Computed values

| formula | space group | system | functional | remark | result |
|---|---|---|---|---|---|
| tetragonal ditantalum silicide (110) surface | I4/mcm, no. 140 | - | DFT-r2SCAN | - | E_surf 3.06 J/m^2 |
| rhombohedral Cd1 Ga4 Sb4 Se1 | R3m, no. 160 | - | DFT-r2SCAN | - | net magnetization 0.00 μ_B/atom |
| orthorhombic lanthanum niobium oxide La3Nb8O24 | Pmm2, no. 25 | - | DFT-r2SCAN | - | atomic volume 14.0 Å³/atom |
| rhombohedral MgPt6Al8 intermetallic | R-3, no. 148 | (11-23) surface plane | DFT-r2SCAN | - | E_surf 1.31 J/m^2 |
| NbSe4 | P4/mcc | - | r2SCAN+rVV10 | - | Wulff shape elongation 2.15; Wulff shape flatness 1; Wulff area fraction of the main facet family 58 %; average surface energy of the equilibrium crystal shape 0.292 J/m^2; formation energy E_f of 5 nm NPs -0.560 eV/atom; equilibrium crystal shape (ECS) sphericity Ψ 0.85 |
| rhombohedral potassium copper antimonide KCu4Sb2 | R-3m, no. 166 | - | DFT-r2SCAN | - | density ρ 6.17 g/cm3; ΔE vs. competing phases 6 meV atom⁻¹; E_coh 3.24 eV/atom; electronic density of states at the Fermi level N(EF) 0.24 per eV per atom |
| triclinic Al1 Cr8 O48 Te8 Y7 (01-1-2) surface | P-1, no. 2 | - | r2SCAN+U | may be polar | E_surf 1.24 J/m^2 |
| orthorhombic La3Co2TlSn6 intermetallic | Cmmm, no. 65 | - | r2SCAN+rVV10 | - | formation enthalpy -0.56 eV/atom |
| trigonal Cl2 N1 Sc2 | P-3m1, no. 164 | - | vdW-DF3-opt2 | - | atomic volume 16.9 Å³/atom |
| monoclinic indium aluminum arsenide InAl2As3 | Cc, no. 9 | - | an optimally tuned hybrid (PBE-based) | - | optimally tuned short-range exact-exchange fraction 29.0 %; spatial spread of the Wannier orbital on which the hybrid functional is tuned 3.37 Å² |
| tetragonal Ti4AlBi2 intermetallic | I4/mcm, no. 140 | - | DFT-PBEsol | - | formation enthalpy -0.28 eV/atom |
| FeCo4 | I4/m | dilute Cu solute | DFT-r2SCAN | - | enthalpy of solution of Cu 0.38 eV; Cu solution enthalpy at saturation 0.38 eV; Cu impurity relaxation volume Ω_rel -0.2 Å^3; excess of the dissolution enthalpy at saturation over its element-referenced value 0.00 eV |
| monoclinic cadmium zinc selenide CdZn2Se3 | Cc, no. 9 | Cu-on-Cd substitution (CuCd) | the study of a defect in DD-RSH-CAM (with r2SCAN+rVV10's lattice and size correction) | - | DD-RSH-CAM acceptor transition level of the defect relative to the valence band maximum 1.58 eV; DD-RSH-CAM depth of the defect's deepest level from the nearer band edge 1.08 eV |
| hexagonal sodium ruthenium phosphide Na5Ru19P12 | P-62m, no. 189 | - | DFT-r2SCAN | - | elastic shear modulus 63 GPa; Young's modulus E 169 GPa |
| CdIn2SiAs4 | I-42m | - | r2SCAN+rVV10 | - | Wulff shape elongation 1; Wulff shape flatness 1.03; Wulff area fraction of the main facet family 63 %; average surface energy of the equilibrium crystal shape 0.741 J/m^2; formation energy E_f of 5 nm NPs -0.114 eV/atom; equilibrium crystal shape (ECS) sphericity Ψ 0.92 |
| rhombohedral strontium thorium nitride SrThN2 | R-3m, no. 166 | - | DFT-r2SCAN | - | elastic shear modulus 72 GPa; Young's modulus E 181 GPa |